Simulation summary

B14Mo4V (P-6m2) | GGA-PBE | energy of formation: -0.36 eV/atom
ordered Ge0.5Si0.5F4 (Amm2) | r²SCAN+D4 | energy of formation: -2.97 eV/atom
AgF6Zr (I4/mmm) | r²SCAN | energy of formation: -2.95 eV/atom
BaRh2SnGe (I4mm) | r²SCAN | energy of formation: -0.74 eV/atom
Ca2Co2Si (C2/c), no spin | r²SCAN | energy of formation: -0.07 eV/atom
CuF6KNi (P42/mmc) | r²SCAN+U | energy of formation: -2.23 eV/atom
CdSr (Pm-3m) | r²SCAN | energy of formation: -0.34 eV/atom
BiClO2Sr (I41/amd) | r²SCAN | energy of formation: -2.23 eV/atom